Simulation summary

surface dissociation step C₂H₆(ad) → 2 CH₃(ad) on rhodium(111) by RPBE//rev-vdW-DF2 (remark: not checked against measurements) → reaction energy (each species adsorbed separately) 0.87 eV
tetragonal Ni₂YSi₂ (I4/mmm, #139), at the r2SCAN equilibrium geometry by DFT (r2SCAN) → product ρλ of resistivity and mean free path (constant mean free path, along a) 11.7 ×10⁻¹⁶ Ω m², product ρλ of resistivity and mean free path (constant mean free path, along c) 8.42 ×10⁻¹⁶ Ω m², product ρλ of resistivity and mean free path (constant mean free path, from the conductivity's mean over directions) 10.3 ×10⁻¹⁶ Ω m²
tetragonal (P42/nmc) HfO2 with Y on 6.25% of the cation sites and Ta on 6.25% of the cation sites, stress-free, one quasi-random Hf28Y2Ta2O64 cell by DFT (r2SCAN) (remark: not checked against measurements; the tetragonal cell is distorted, and is tetragonal only on average) → calculated band gap (counting any defect levels) 4.37 eV
gaseous PCl2(SMe), name: dichloro(methanethiolato)phosphine by ωB97X-D3(BJ) → P-Cl distance (center to ligand) 2.058 Å, P-S distance 2.068 Å, Cl-P-Cl angle 99 degrees, smallest Cl-P-S angle 102 degrees, largest Cl-P-S angle 103 degrees
HfO₂ on InGa₃Zn₂O₈ (both amorphous), O atom (bonded to 2 Ga at 1.79 to 2.01 Å and 1 In at 2.14 Å; 3.7 Å from the defect's centre; 2.4 Å into the amorphous InGa3Zn2O8 from the interface) at an O vacancy (charge 0; 4.1 Å into the amorphous InGa3Zn2O8 from the interface) in a stack by PBEsol ΔSCF on HSE06 geometries (remark: atoms' shifts narrowly missed their lab check; one small model of the interface; includes a wider rearrangement of the stack) → core-level O 1s binding-energy shift (relative to the same atom without the defect) -0.35 eV, initial-state part of the O 1s shift (relative to the same atom without the defect) -0.12 eV, final-state (screening) part of the O 1s shift (relative to the same atom without the defect) -0.23 eV
amorphous SiO₂ with 4.1 OH/nm², reaction O-[C3H9Si]* + Ru(EtCp)(dmpd) → O-Ru(EtCp)* + [C3H9Si]dmpd (Ru(EtCp)(dmpd) = (2,4-dimethylpentadienyl)(ethylcyclopentadienyl)ruthenium) at a full inhibitor layer of (dimethylamino)trimethylsilane (bound by SiMe3(NMe2) + H* → SiC3H9* + C2H7N; 2.8 per nm²), less one molecule per cell,, simulation cell cross-section 1.45 nm² by HSE06-D3(BJ)//r²SCAN+rVV10 (remark: not checked against measurements; one patch of a glass that a learned potential made; the slab has a lower form) → reaction energy (from the separated reactants to the adsorbed products) 2.05 eV
monoclinic Ga₂O₃, complex of O-site C and a missing O atom (C(O)–v(O)), C1-symmetry pair on oxygen sites with coordination numbers 4 and 3, Q = -2 e by DFT (r2SCAN) → mean distance from C to 2 Ga neighbours (for the defect's C) 1.901 Å, net spin moment 0 μB
amorphous HfO₂ with 6.7 OH/nm², reaction SiMe(NMe2)3 → SiMe(NMe2)2* + NMe2* (SiMe(NMe2)3 = tris(dimethylamino)(methyl)silane), 1.19 nm² supercell, gas pressure 10 Pa by transition-state theory on rev-vdW-DF2//r²SCAN+rVV10 (remark: this method missed its lab check on sticking probabilities; one patch of a glass that a learned potential made; other bonds change too; the product can fall back, so it assumes a further step that takes 1 s; with estimated vibrations) → log10 of the net rate per site in s⁻¹, ignoring competing reactions (150 °C) -12.2, log10 of the net rate per site in s⁻¹, ignoring competing reactions (250 °C) -12.0, log10 of the net rate per site in s⁻¹, ignoring competing reactions (350 °C) -12.9, log10 of the net rate per site in s⁻¹, ignoring competing reactions (450 °C) -13.5
gas-phase dissociation Hf(NMe2)3(OEt) → Hf(NMe2)3 + OEt by ωB97M-V//ωB97X-D3(BJ) (remark: not checked against measurements; a structure keeps a stray imaginary mode) → bond dissociation energy at 0 K 5.29 eV
hexagonal La2O3 (P-3m1), interstitial Mo by DFT (r2SCAN) (remark: the spin is unsure; a lower state may be missing) → unpaired electrons (charge +6) 0.0, unpaired electrons (charge +4) 2, unpaired electrons (charge +3) 3, unpaired electrons (charge +2) 0.0, unpaired electrons (charge +1) 1, unpaired electrons (charge 0) 0.0
amorphous mixed oxide of indium, gallium and zinc in the atomic proportions 1:4:1, O atom (bonded to 1 In and 2 Ga; 2.63 Å from the defect) at interstitial H (charge -1; as a hydroxyl; nearest metals Ga at 2.4 Å, Ga at 2.5 Å, Ga at 2.9 Å, In at 3.1 Å and Ga at 3.3 Å) by LAK on r²SCAN geometries (remark: such values missed their lab check; a learned potential made the glass; metals trap two of the electrons, and in HSE06 such forms are almost never as stable as charge +1) → quadrupole coupling C_Q of ¹⁷O 5.04 MHz
cobalt at the (112̄2)[11̄00] symmetric tilt grain boundary in hcp ruthenium, Γ = 1/0.95 atoms/nm² by DFT (r2SCAN) (remark: this method missed its lab check) → segregation energy from a substitutional site in bulk Ru (negative if bound) (most stable site) -0.16 eV
inverse perovskite InLa₃N, at the r2SCAN equilibrium geometry by LAK + Boltzmann transport with a constant mean free path (remark: the same calculation in r2SCAN missed its lab check; without dispersion, so weakly bound layers or chains may lie too far apart) → apparent carrier density from the size of the mean Hall coefficient at 295 K 1.27 ×10²² cm⁻³, Hall mobility at 295 K per nm of mean free path 1.91 cm²/(V s)
P(CH₃)₃ on Al-terminated θ-CuAl₂(001) by detailed balance with unit sticking on rev-vdW-DF2 (remark: this method missed its lab check on binding energies) → log10 of the desorption rate constant in s⁻¹ (200 °C) 4.4, log10 of the desorption rate constant in s⁻¹ (300 °C) 6.4, log10 of the desorption rate constant in s⁻¹ (400 °C) 7.7
Ta_W substitutional impurity in unsupported Janus monolayer WSSe with 2H structure by dielectric-dependent range-separated hybrid r²SCAN (remark: depends on the cell's size; a charge is only barely stable; such values missed their lab check) → transition level above valence band (+1/0) 0.10 eV, transition level below conduction band (+1/0) 2.67 eV, transition level relative to the vacuum level (+1/0) -6.02 eV
SiCl₄ on clean Pt(111), molecularly adsorbed at 0.94 per nm² by r²SCAN+rVV10 (remark: partly dissociated, with a bond stretched by over 18%; at best metastable, as a reacted form is lower in r2SCAN+rVV10) → net Bader charge on the adsorbate 0.20 e, work function change on adsorption -0.11 eV
aqueous-phase scission of the Si-C linkage by HF₂⁻ in the SiF₃-CH₃ cluster representing an organosilicate low-κ dielectric, with 4 extra explicit water molecules and 1 M etchant, via an associative route by DLPNO-CCSD(T)/CBS//B3LYP-D4 plus ωB97M-V/SMD solvation (remark: this method missed its lab check) → Gibbs energy of the reactant complex relative to the separated reactants (25 °C) 30.2 kJ/mol, Gibbs energy of the first transition state relative to the separated reactants (Si-F forms, 25 °C) 34.3 kJ/mol, Gibbs energy of the first intermediate relative to the separated reactants (adduct, 25 °C) 6.0 kJ/mol, Gibbs energy of the second transition state relative to the separated reactants (Si-F forms and H transfer, 25 °C) 37.9 kJ/mol, Gibbs energy of the second intermediate relative to the separated reactants (adduct, 25 °C) 36.9 kJ/mol, Gibbs energy of the third transition state relative to the separated reactants (Si-C breaks and 3 H transfers, 25 °C) 121.0 kJ/mol
InGaZnO₄ in the amorphous phase, O atom (bonded to 2 In and 2 Zn; 3.78 Å from the defect) at an O vacancy holding one H (charge +1; as H on metal; the missing O was bonded to 1 In, 1 Ga and 1 Zn; nearest metals Ga at 2.0 Å, In at 2.3 Å, Zn at 2.5 Å, Ga at 2.8 Å and Ga at 3.2 Å) by DFT (r2SCAN) (remark: such values missed their lab check; a learned potential made the glass) → quadrupole coupling C_Q of ¹⁷O -1.84 MHz, field-gradient asymmetry η 0.78
clean Co(0001) vs. methylated amorphous SiO₂ as a proxy for SiOCH, with Si-CH₃ and OH densities of 2.8 and 1.4 nm⁻², initial uptake of tricarbonyl(trimethylenemethane)ruthenium after the inhibitor bis(dimethylamino)dimethylsilane (100 Pa; a full layer wherever it stays), precursor pressure at the surface 10 Pa by transition-state theory on optB88-vdW//r²SCAN+rVV10 (no better than guessing on published processes) (remark: r2SCAN+rVV10 missed its lab check on sticking probabilities; first steps on ideal surfaces, not a film's selectivity; one patch of a glass that a learned potential made; the limits are for a further step that takes 1 s or no time; the slab may have a lower form; this approach missed its lab check on selectivity; uptake on Co(0001) may be too high; uptake on SiOCH may be too high) → lower limit of log10 of the uptake rate on Co(0001) over that on SiOCH (150 °C) 17.2, lower limit of log10 of the uptake rate on Co(0001) over that on SiOCH (250 °C) 14.8, lower limit of log10 of the uptake rate on Co(0001) over that on SiOCH (350 °C) 13.1, upper limit of log10 of the uptake rate on Co(0001) over that on SiOCH (150 °C) 19.5, upper limit of log10 of the uptake rate on Co(0001) over that on SiOCH (250 °C) 16.7, upper limit of log10 of the uptake rate on Co(0001) over that on SiOCH (350 °C) 14.7
bixbyite Y₂O₃, complex of Y-site Al and Y-site Si (Al(Y)–Si(Y)), charge -1, C1 symmetry, local vibrational mode: the 3rd highest of 5 found about its light atoms, mainly a stretch of O-Al by RPBE at r²SCAN's lattice (remark: its lab check passed, but had no case like this; the structure may be metastable in r2SCAN) → harmonic wavenumber 651 cm-1
intermediate in the aqueous cleavage of the Si-F bond of Si(SiH3)3-F (a cluster model of silicon after a halogen's etch) by OH⁻, 2 further explicit waters, etchant at 1 mol/L, associative path; at this point: adduct by B3LYP-D4/C-PCM → Si-F distance (bond to the leaving group) 2.100 Å, Si-O distance (new bond) 1.770 Å, angle between the new bond and the bond to the leaving group 177 degrees
an isolated pair of neutral Sn and Cs atoms, lowest electronic state found, head-on collision, by centre-of-mass energy by scalar-relativistic LDA (remark: not checked against measurements) → distance of closest approach (at 1 eV) 2.385 Å, distance of closest approach (at 3 eV) 2.201 Å, distance of closest approach (at 10 eV) 1.920 Å, distance of closest approach (at 30 eV) 1.623 Å, distance of closest approach (at 100 eV) 1.286 Å, distance of closest approach (at 300 eV) 1.009 Å
rutile GeO₂, missing Ge atom (v(Ge)), charge -3, spin 1/2, about C1 symmetry, nucleus: Ge with 6 O at 1.74 to 1.97 Å, 1.91 Å from the atom with the most spin by hybrid DFT (HSE06) (remark: the isotropic part lacks core polarization) → principal ⁷³Ge hyperfine value (smallest in size) 9.81 MHz, principal ⁷³Ge hyperfine value (middle in size) 10.1 MHz, principal ⁷³Ge hyperfine value (largest in size) 11.0 MHz
the gas-phase dissociation CFClBrI⁺ → CClBrI + F⁺ by ωB97M-V//ωB97X-D3(BJ) (remark: not checked against measurements) → dissociation energy at 0 K 12.14 eV
hydroxylated α-Al₂O₃(0001) termination with 15.3 μ-OH/nm², F atom (bonded to Nb; accepting an H bond from O; one of 5 alike) of intact adsorbed NbF5, coverage = 0.73/nm2 by r²SCAN on r²SCAN+rVV10 geometries (remark: a bond of the surface opens; less sure, as electrons probably drifted into a level that the hole pulls down) → Bader charge of F (with the core hole, counting its charge) 0.03 e, adsorbate's gain of Bader electrons with the core hole (which overstates the charge transfer) 0.17
amorphous In-Ga-Zn oxide (In:Ga:Zn = 1:3:2), O atom (bonded to 1 In and 2 Ga; 2.69 Å from the defect) at an O vacancy holding two H (charge 0; as two H on metals; the missing O was bonded to 2 In, 1 Ga and 1 Zn; nearest metals In at 1.6 Å, Ga at 1.8 Å, Zn at 2.7 Å, In at 3.3 Å and Ga at 3.8 Å) by HSE06 on r²SCAN geometries (remark: such values missed their lab check; a learned potential made the glass; the structure isn't a minimum in HSE06; includes a lasting rearrangement of the glass) → quadrupole coupling C_Q of ¹⁷O 4.39 MHz
hexagonal AlN (P6₃mc, #186), intrinsic I2 fault on the (0001) plane, in-plane biaxial strain of +2% (positive = tensile), periodic array with 49 Å spacing by HSE06 on r²SCAN geometries (remark: not checked against measurements) → calculated band gap narrowing 0.352 eV, valence band edge relative to the perfect crystal's 0.075 eV, conduction band edge relative to the perfect crystal's -0.278 eV, calculated band gap without the fault 5.167 eV
amorphous oxide of Ga and Zn in the atomic ratio 1:5, O atom (bonded to 4 Zn; 3.21 Å from the defect) at interstitial H (charge -1; as a hydroxyl; nearest metals Zn at 2.2 Å, Ga at 2.3 Å, Zn at 2.5 Å, Zn at 2.6 Å and Zn at 2.7 Å) by LAK on r²SCAN geometries (remark: such values missed their lab check; a learned potential made the glass; metals trap two of the electrons, and in HSE06 such forms are almost never as stable as charge +1; includes a lasting rearrangement of the glass) → quadrupole coupling C_Q of ¹⁷O -3.00 MHz
β-Si3N4(0001) with 6.0 F and 6.0 NH per nm², recoil ejection of SiF from the surface, 21.86 eV of recoil energy imparted along the outward normal to the entire SiF moiety, attached via 3 Si–N bonds with its Si lying 1.28 Å beneath the topmost atom, 1.50 nm² simulation cell, 0 K, single run by r²SCAN molecular dynamics → kinetic energy of the SiF along the normal (at 5.73 fs) 19.37 eV, kinetic energy of the SiF along the normal (at 11.63 fs) 14.99 eV, kinetic energy of the SiF along the normal (at 19.05 fs) 10.27 eV, kinetic energy of the SiF along the normal (at 27.44 fs) 6.91 eV, kinetic energy of the SiF along the normal (at 37.19 fs) 4.33 eV, kinetic energy of the SiF along the normal (at 52.19 fs) 1.95 eV
formation of the RhO⁺/H⁻ ion pair in electron collisions with free Rh(O)H molecules by ωB97M-V//ωB97X-D3(BJ) (remark: not checked against measurements) → thermochemical threshold energy at 0 K 10.29 eV
charge-compensated Y/Gd co-doped polar orthorhombic Hf₀.₅Zr₀.₅O₂ (Pca2_1) with Y on 6.25% and Gd on 6.25% of cation sites and vacancies on 3.12% of O sites, unstressed, disorder represented by a single Hf₁₄Zr₁₄Y₂Gd₂O₆₂ quasirandom cell by DFT (r2SCAN) (remark: not checked against measurements) → lattice constant a 5.281 Å, lattice constant b 5.093 Å, lattice constant c 5.145 Å
gaseous TaF5(PMe3), name: pentafluoro(trimethylphosphine)tantalum by ωB97M-V//ωB97X-D3(BJ) → P 3p share of the orbital emptied by vertical ionization 48 %, F 2p share of the orbital emptied by vertical ionization 13 %, C 2p share of the orbital emptied by vertical ionization 11 %, H 1s share of the orbital emptied by vertical ionization 9 %, Ta 5d share of the orbital emptied by vertical ionization 7 %, P 3s share of the orbital emptied by vertical ionization 6 %